Simulation summary

DFT (LDA) run on PdAs2 [C2/c, no. 15] finished: enthalpy of formation = -0.27 eV atom⁻¹
DFT-HSE06 run on ZnAl2SiN4 [I-42m, no. 121] finished: computed lowest direct bandgap = 4.759 eV
r²SCAN+D3(BJ) run on ordered In0.25Ga0.75Se0.875S0.125 [P3m1, no. 156] finished: effective mass of electrons = 0.17 m_0
DFT-r2SCAN run on NaAlSe2 [I-42d, no. 122] (remark: without LO-TO splitting) finished: maximum zone-center phonon frequency (no LO-TO splitting) = 381 1/cm
HSE03 run on Ga4NP2Sb [P-4m2, no. 115] (remark: without LO-TO splitting) finished: maximum zone-center phonon frequency (no LO-TO splitting) = 446 1/cm
vdW-DF3-opt1 run on NbW2 [C2/m] finished: DOS within ~0.2 eV of E_F = 0.463 states/eV per atom
DFT-HSE06 run on ordered Mg0.4Zn0.6Se0.8Te0.2 [R3m, no. 160] finished: wavenumber of the lowest-lying optical phonon at the Brillouin zone centre (negative if imaginary) = 29.50 1/cm
r²SCAN+SOC run on TiV2C2 [Immm, no. 71] finished: mean atomic volume = 11.1 Å3/atom
SCAN run on YZrNb2Ge2 [P4mm] finished: enthalpy of formation = -0.73 eV atom⁻¹
DFT-r2SCAN run on TaNb2V2Mo [Cmmm] finished: computed bandgap energy = 0.00 eV
DFT-r2SCAN run on Li2Al2SiGe [P-4m2] (remark: doubtful: it includes the strain energy of another functional's geometry) finished: mixing enthalpy with respect to F-43m LiAlGe and F-43m LiAlSi = -0.001 meV atom⁻¹
DFT-r2SCAN run on Ag2InBS4 [I-4, no. 82] finished: harmonic mean of the directional hole effective masses = 0.781 m_0
MS-B86bl run on HfZr2Au [P4/mmm] finished: mean atomic volume = 21.1 Å3/atom
DFT-HSE06 run on Ba3La4O9 [R32, no. 155] finished: computed bandgap energy = 4.41 eV
DFT (LDA) run on Ba2CuTeO6 [I4/mmm, no. 139] finished: DOS within ~0.2 eV of E_F = 0.230 states/eV per atom, spin polarisation of the electronic states near the Fermi level = -17.15 %, highest spin moment of any atom = 0.368 μ_B
GFN1-xTB (tight binding) run on CoSi [Pnma, no. 62], +1.2% biaxial strain in the (001) plane (remark: doubtful: it relaxed to a cell whose proportions differ from the given one's by over 8%) finished: wavenumber of the lowest-lying optical phonon at the Brillouin zone centre (negative if imaginary) = 112.3 1/cm
HSE12+SOC run on KAgZrF6 [P312] finished: K_0 = 21 GPa
B3LYP+SOC run on ordered MgBiS2Br0.5Cl0.5 [Cm, no. 8] (remark: without LO-TO splitting) finished: maximum zone-center phonon frequency (no LO-TO splitting) = 315 1/cm
LAK run on GaIn3PAs3 [Cm] (remark: doubtful: it includes the strain energy of another functional's geometry) finished: enthalpy of formation = -0.44 eV atom⁻¹
DFT (LDA) run on Al3As2Sb [I-4m2] finished: enthalpy of formation = -0.34 eV atom⁻¹
DFT-r2SCAN run on W2PtIr [Amm2, no. 38] finished: electron-phonon resistivity at 300 K = 59.4 uOhm cm
r²SCAN+SOC run on ordered Cs0.5Rb0.5Br2 [C2/m, no. 12] finished: enthalpy of formation = -1.49 eV atom⁻¹
DFT-PBEsol run on MgSnN2 [P3m1, no. 156] finished: Voigt–Reuss–Hill shear modulus = 57.53 GPa, Young's modulus (Voigt–Reuss–Hill average) = 149.2 GPa, elastic modulus C11 = 217.4 GPa, elastic modulus C12 = 93.45 GPa, elastic modulus C13 = 71.25 GPa, elastic modulus C33 = 200.1 GPa
MACE-MPA-0+D3(BJ) (machine-learned potential) run on CsRbGeBr4 [I4mm, no. 107], -1% biaxial strain in the (110) plane finished: total energy per atom referenced to zero strain = 0.690 meV atom⁻¹, mean in-plane stress (negative in compression) = -0.296 GPa
DFT-PBEsol run on MgPb4Te2S2Se [C2/m, no. 12] finished: enthalpy of formation = -0.57 eV atom⁻¹
DFT-r2SCAN run on TiWCAs [P-6m2] finished: DOS within ~0.2 eV of E_F = 0.388 states/eV per atom
DFT-HSE06 run on fergusonite LuTaO4 [C2/c, no. 15], -2.4% biaxial strain in the (001) plane, other dimensions held finished: computed bandgap energy = 5.66 eV
DFT-PBEsol run on K3RbCdAs2 [R3m, no. 160] finished: elastic modulus C13 = 6.74 GPa, elastic modulus C33 = 37.08 GPa, elastic modulus C44 = 4.89 GPa, Poisson's ratio ν_H in the Hill approximation = 0.288, polycrystalline P-wave velocity = 2.969 km s⁻¹, shear sound speed (polycrystalline) = 1.621 km s⁻¹
DFT-PBEsol run on LaZrPO6 [P312, no. 149] finished: enthalpy of formation = -2.92 eV atom⁻¹
PET-OMAD-S (machine-learned potential) run on MgCdSeS [Pmm2], -1.5% biaxial strain in the (001) plane finished: wavenumber of the lowest-lying optical phonon at the Brillouin zone centre (negative if imaginary) = 27.73 1/cm
DFT-PBEsol run on LiCu2BiS4 [I-42m, no. 121] (remark: without LO-TO splitting) finished: maximum zone-center phonon frequency (no LO-TO splitting) = 420 1/cm
DFT-PBEsol run on Pd5Co [P4/mmm, no. 123] (remark: not the ground state) finished: mass per unit volume = 11.72 g cm⁻³, mean nearest-neighbor separation = 2.639 Å, unit-cell parameter a = 2.700 Å, c = 11.48 Å, average nearest-neighbor distance at the 12-coordinate Pd site = 2.720 Å